Simulation summary

Formula, Space group, System, Theory, Remark, Ionization potential [eV]
F₂H₂Sn, "P2₁, No. 4", "2D sheet, 1 layer", HSEsol, -, 6.77
Cu₂S₄Tl₂Zr, "C2/m, No. 12", "(0 1 0) facet, 3.7 Å film", LDA, -, 5.42
hafnium molybdate, "P-3m1, No. 164", "2D sheet, 2 layers", LAK, -, 9.22
Zn2GaNO2, Cmc21, "(100) surface, 4.8 Å film", vdW-DF3-opt1, -, 5.65
PtS₆Sn₂, "C2/m, No. 12", "2D sheet, 1 layer", rev-vdW-DF2, -, 6.47
GaGeSe, "R-3m, No. 166", "2D sheet, 2 layers", r2SCAN+rVV10, -, 5.17
GeSi₂Sn, "Fmm2, No. 42", "(0 1 0) facet, 9.7 Å film, hydrogen-capped", GGA-PBEsol, -, 4.39
MgPbSSe, "P-6m2, No. 187", "(11-20) facet, 3.9 Å film", r²SCAN, -, 5.60
InSSb₃Te₅, "Cm, No. 8", "2D sheet, 2 layers", HSE06+D3, doubtful, 5.29
CdF₄Rb₂, "I4/mmm, No. 139", "(0 0 1) facet, 20.7 Å film", r²SCAN, -, 6.07
OSrTeZn, "Cmc2₁, No. 36", "(1 0 0) facet, 8.5 Å film", HISS, -, 5.64
NaAg2Cl3, I4/mmm, "(100) surface, 9.7 Å film", MS1, -, 5.40